Q: What does HSE give for zinc-blende Si0.5Ge0.5 ([001] axis strained by +3.6%, remaining dimensions unchanged)?
A: The average nearest-neighbor distance is 2.433 Å, the shortest center-to-vertex distance in the Ge coordination polyhedron is 2.433 Å and the distance from Ge to its farthest first-shell neighbor is 2.433 Å.

Task: estimate the HSE result for trigonal Li3LaAs2 (P-3m1) (in the unit cell of Li3LaSb2).
Answer: average nearest-neighbor distance 2.872 Å and ⟨d⟩ from the As site to its 10 NNs 3.075 Å

Task: estimate the r²SCAN result for trigonal HfNb3Si2C6 (P3m1) (in the unit cell of HfTi3Si2C6).
Answer: average nearest-neighbor distance 1.960 Å and ⟨d⟩ from the Nb site to its 4 NNs 2.047 Å

Q: What does r²SCAN give for tetragonal Sc2NiAl (P4/mmm) (in the unit cell of Sc2NiIn)?
A: The average nearest-neighbor distance is 2.848 Å and the ⟨d⟩ from the Al site to its 12 NNs is 3.128 Å.

Task: estimate the r²SCAN result for rhombohedral ordered Cd0.2Zn0.8S0.6Se0.4 (R3m) (in the unit cell of MgZn4S3Se2).
Answer: average nearest-neighbor distance 2.372 Å and ⟨d⟩ from the Cd site to its 4 NNs 2.487 Å

Q: What does r²SCAN give for tetragonal PbTiO3 (P4mm) (+2% uniaxial strain along [100], other dimensions held)?
A: The average nearest-neighbor distance is 1.985 Å and the distance from O to its farthest first-shell neighbor is 2.009 Å.

Task: estimate the r²SCAN result for tetragonal SrAgZn (P4/nmm) (in the unit cell of SrPtZn).
Answer: average nearest-neighbor distance 2.828 Å and ⟨d⟩ from the Ag site to its 4 NNs 2.631 Å

Task: estimate the r²SCAN result for cubic TiAgCu4 (F-43m) (under +4.5% shear between [001] and [110]).
Answer: average nearest-neighbor distance 2.510 Å, shortest center-to-vertex distance in the Ti coordination polyhedron 2.774 Å and distance from Ti to its farthest first-shell neighbor 3.003 Å

Task: estimate the r²SCAN result for cubic Cu6MgAl (Fm-3m) (in the unit cell of Pt6MgAl).
Answer: average nearest-neighbor distance 2.762 Å and ⟨d⟩ from the Cu site to its 12 NNs 2.762 Å

Q: What does HSE give for monoclinic Li5CuO4 (C2/m) (-1.5% biaxial strain parallel to (100), zero out-of-plane strain)?
A: The average nearest-neighbor distance is 1.869 Å, the shortest center-to-vertex distance in the O coordination polyhedron is 1.830 Å and the distance from O to its farthest first-shell neighbor is 1.946 Å.

Task: estimate the HSE result for tetragonal ordered Ga0.8Al0.2As (I-4).
Answer: average nearest-neighbor distance 2.460 Å, lattice constant a 8.986 Å, cell parameter along the c axis 5.683 Å and ⟨d⟩ from the As site to its 4 NNs 2.461 Å

Q: What does r²SCAN give for rhombohedral In3Ga2Al2As7 (R3m) (in the unit cell of In3Ga2Al2Sb7)?
A: The average nearest-neighbor distance is 2.680 Å and the ⟨d⟩ from the As site to its 4 NNs is 2.741 Å.

Q: What does GGA-PBEsol give for monoclinic Ca2TaO3 (C2/m) (in the unit cell of Ca2VO3)?
A: The average nearest-neighbor distance is 2.253 Å and the ⟨d⟩ from the Ta site to its 6 NNs is 2.211 Å.

Task: estimate the GGA-PBEsol result for tetragonal ZrVCu2Ge4 (P4mm) (in the unit cell of NbVCu2Ge4).
Answer: average nearest-neighbor distance 2.514 Å and ⟨d⟩ from the Zr site to its 12 NNs 2.842 Å

Task: estimate the GGA-PBEsol result for rhombohedral ordered GaAs0.4Sb0.6 (R-3m) (in the unit cell of In5As2Sb3).
Answer: average nearest-neighbor distance 2.845 Å and ⟨d⟩ from the Ga site to its 6 NNs 2.953 Å

Q: What does r²SCAN give for monoclinic ZrMo2O8 (C2/c) ([001] axis strained by -2.25%, remaining dimensions unchanged)?
A: The average nearest-neighbor distance is 1.825 Å, the shortest center-to-vertex distance in the Zr coordination polyhedron is 2.134 Å and the distance from Zr to its farthest first-shell neighbor is 2.260 Å.

Task: estimate the r²SCAN result for orthorhombic Ag3Bi (Pmmn) (in the unit cell of Ag3Sb).
Answer: average nearest-neighbor distance 2.894 Å and ⟨d⟩ from the Bi site to its 12 NNs 3.044 Å

Q: What does r²SCAN give for tetragonal AgCdPO4 (I-4) (in the unit cell of NaCdPO4)?
A: The average nearest-neighbor distance is 1.740 Å and the ⟨d⟩ from the Ag site to its 4 NNs is 2.321 Å.

Q: What does r²SCAN give for SrAg2Te2 (P-3m1) (on the lattice of CaAg2Te2)?
A: The average nearest-neighbor distance is 2.914 Å and the ⟨d⟩ from the Sr site to its 6 NNs is 3.241 Å.

Q: What does r²SCAN give for tetragonal MgAs2 (I4_122) (in the unit cell of CdAs2)?
A: The average nearest-neighbor distance is 2.550 Å and the ⟨d⟩ from the Mg site to its 4 NNs is 2.720 Å.

Task: estimate the r²SCAN result for rhombohedral ordered ZnSe0.5Te0.5 (R3m) (+3% biaxial strain parallel to (0001), zero out-of-plane strain).
Answer: average nearest-neighbor distance 2.546 Å, shortest center-to-vertex distance in the Te coordination polyhedron 2.649 Å and distance from Te to its farthest first-shell neighbor 2.668 Å

Q: What does GGA-PBEsol give for CoIn4 (Ccce) (on the lattice of CoSn4)?
A: The average nearest-neighbor distance is 2.634 Å and the ⟨d⟩ from the In site to its 9 NNs is 3.022 Å.

Task: estimate the r2SCAN+D3(BJ) result for trigonal HfZrSnSe6 (P312) (-1.5% biaxial strain parallel to (0001), zero out-of-plane strain).
Answer: average nearest-neighbor distance 2.670 Å, shortest center-to-vertex distance in the Zr coordination polyhedron 2.686 Å and distance from Zr to its farthest first-shell neighbor 2.686 Å

Q: What does r²SCAN give for monoclinic SrGeAs2O8 (C2/m) (in the unit cell of BaGeAs2O8) (remark: doubtful: two programs disagree under PBEsol)?
A: The average nearest-neighbor distance is 1.783 Å.

Task: estimate the r²SCAN result for rhombohedral KYS2 (R-3m) (+2% biaxial strain parallel to (11-20), zero out-of-plane strain).
Answer: average nearest-neighbor distance 2.896 Å, shortest center-to-vertex distance in the K coordination polyhedron 3.245 Å and distance from K to its farthest first-shell neighbor 3.275 Å

Q: What does r²SCAN give for orthorhombic Pb3Ge2Si (Imm2) (in the unit cell of Sn3Ge2Si)?
A: The average nearest-neighbor distance is 2.492 Å and the ⟨d⟩ from the Pb site to its 4 NNs is 2.730 Å.

Task: estimate the r²SCAN result for tetragonal SrMgZrPt2 (I-4m2) (in the unit cell of SrMgTiPt2).
Answer: average nearest-neighbor distance 2.766 Å and ⟨d⟩ from the Zr site to its 4 NNs 2.654 Å

Q: What does r²SCAN give for rhombohedral Pb3SnO6 (R-3) ([11-20] axis strained by +2%, remaining dimensions unchanged)?
A: The average nearest-neighbor distance is 2.186 Å, the shortest center-to-vertex distance in the Sn coordination polyhedron is 2.077 Å and the distance from Sn to its farthest first-shell neighbor is 2.086 Å.

Q: What does r²SCAN give for triclinic AlZn2SbSO5 (P1) (in the unit cell of ScZn2SbSO5)?
A: The average nearest-neighbor distance is 2.009 Å and the ⟨d⟩ from the Al site to its 5 NNs is 2.037 Å.

Task: estimate the r²SCAN result for Cu5AuIn2 (I4/mmm) (on the lattice of Pd5AuIn2).
Answer: average nearest-neighbor distance 2.824 Å and ⟨d⟩ from the Cu site to its 12 NNs 2.849 Å

Q: What does r²SCAN give for rhombohedral InAsSnS (R3m) (in the unit cell of InSbSnS)?
A: The average nearest-neighbor distance is 2.686 Å and the ⟨d⟩ from the As site to its 4 NNs is 2.825 Å.

Task: estimate the HSE result for monoclinic Mg2Bi3As (C2) (in the unit cell of Mg2Sb3As).
Answer: average nearest-neighbor distance 2.701 Å and ⟨d⟩ from the Bi site to its 4 NNs 2.905 Å